Computed values

r2SCAN+rVV10 run on Na1 O8 Re2 Tl1 (R-3) finished: ΔHf = -1.78 eV/atom
r2SCAN+U run on Mn5 O14 Tl3 (R-3m) finished: ΔHf = -1.52 eV/atom
r²SCAN run on HgTe2O5 (Pbcn) finished: ΔHf = -0.87 eV/atom
r²SCAN run on Lu3In2Ga7O18 (Cm) finished: ΔHf = -2.47 eV/atom
r²SCAN run on Bi1 Cs2 K1 (F-43m) finished: ΔHf = -0.51 eV/atom
rev-vdW-DF2 run on B1 F5 Hg2 (Imm2) finished: ΔHf = -2.10 eV/atom
r²SCAN run on PbB2O3F2 (P31m) finished: ΔHf = -2.60 eV/atom
r2SCAN+rVV10 run on As2 Au2 K3 Na1 (P21/m) finished: ΔHf = -0.58 eV/atom
r2SCAN+rVV10 run on Y7Mg3Ru4Cl2 (P4mm) finished: ΔHf = -0.65 eV/atom
r2SCAN+rVV10 run on O13 Re2 S2 (Pbcm) finished: ΔHf = -1.48 eV/atom
r2SCAN+rVV10 run on O3 Se1 Zn1 (R-3) finished: ΔHf = -1.19 eV/atom; vs lab value: O3 Se1 Zn1 (phase not stated): formation enthalpy = -155.9 kcal/mol (298 K)
r²SCAN run on O5 Te2 Zn1 (Pbcn) finished: ΔHf = -1.21 eV/atom